Calculated properties

derived from Eliashberg theory (on r2SCAN's linear response, with PBEsol's spin-orbit correction) predicts that tetragonal ScTe₄ in No. 124 has a thermodynamic critical magnetic field at 0 K of 15 mT.
derived from Eliashberg theory (on r2SCAN's linear response, with PBEsol's spin-orbit correction) gives tetragonal ordered ScTe₀.₈Se₀.₂ in No. 139 (spin-orbit: if heavy) a thermodynamic critical magnetic field at 0 K of 22 mT.
derived from Eliashberg theory (on r2SCAN's linear response, with PBEsol's spin-orbit correction) gives tetragonal Sc₃Te₂Se in No. 139 (spin-orbit: if heavy) a thermodynamic critical magnetic field at 0 K of 39 mT.
derived from Eliashberg theory (on r2SCAN's linear response, with PBEsol's spin-orbit correction) predicts that rhombohedral ordered Ta₀.₅Nb₀.₅C in No. 166 (spin-orbit: if heavy) has a thermodynamic critical magnetic field at 0 K of 149 mT.